## InSnBr3 (R3c)
r2SCAN results
net magnetic moment μ: 0.00 μB per atom

## Zn₈Ta₇O₂₈P (Cm)
r2SCANh results
net magnetic moment μ: 0.00 μB per atom

## TcSc₈Si₇O₂₈ (Cm)
r2SCAN0 results
remark: the magnetic order is undecided
net magnetic moment μ: 0.02 μB per atom

## Nb₃TaTe₈ (P6̄m2)
r2SCAN+rVV10 results
remark: the magnetic order is undecided
net magnetic moment μ: 0.01 μB per atom

## Al₃₁Li (Pm3̄m)
r2SCAN results
net magnetic moment μ: 0.00 μB per atom

## Rb₃CrNb₄P₈O₃₂ (P1)
HSE06 results
remark: the magnetic order is undecided
net magnetic moment μ: 0.10 μB per atom

## ZnCdSeS (R3m)
r2SCAN results
net magnetic moment μ: 0.00 μB per atom

## Bi₄SeS₅ (P2₁/m)
r2SCAN+rVV10 results
net magnetic moment μ: 0.00 μB per atom

## MgCs₃F₅ (I4/mcm)
r2SCAN results
net magnetic moment μ: 0.00 μB per atom

## IrNi₃La₂ (R3̄m)
r2SCAN results
net magnetic moment μ: 0.00 μB per atom

## WMo (Fd-3m)
MS2 results
net magnetic moment μ: 0.00 μB per atom

## lithium bismuthate (LiBiO₃) (Pccn)
r2SCAN0 results
net magnetic moment μ: 0.00 μB per atom

## Pb₇Rb₂₄SbF₄₈ (P1)
r2SCAN results
remark: the magnetic order is undecided
net magnetic moment μ: 0.01 μB per atom

## Sc₆TeSe₃ (P2₁/m)
r2SCAN+rVV10 results
net magnetic moment μ: 0.00 μB per atom

## GaCdSbS (R3m)
r2SCAN+rVV10 results
net magnetic moment μ: 0.00 μB per atom

## ZrMoAl (Amm2)
r2SCAN results
net magnetic moment μ: 0.00 μB per atom

## Pb₂Sb₂Te₅ (P3̄m1)
r2SCAN+rVV10 results
net magnetic moment μ: 0.00 μB per atom

## SnBiO₂Cl (Cmcm)
r2SCAN+rVV10 results
net magnetic moment μ: 0.00 μB per atom

## HgTl₂SiTe₄ (I4̄2m)
r2SCAN+rVV10 results
net magnetic moment μ: 0.00 μB per atom

## freieslebenite (PbAgSbS₃)
r2SCAN results
net magnetic moment μ: 0.00 μB per atom

## DyHf4Ru5 (P4/mmm)
r2SCAN results
remark: 4f moments left out
net magnetic moment μ: 0.00 μB per atom

## strontium thiogallate (SrGa₂S₄) (Cccm)
r2SCAN+rVV10 results
net magnetic moment μ: 0.00 μB per atom

## GaNaCs₂F₆ (R3̄m)
r2SCAN+rVV10 results
net magnetic moment μ: 0.00 μB per atom

## Sn₂PtLa (Cmcm)
r2SCAN+rVV10 results
net magnetic moment μ: 0.00 μB per atom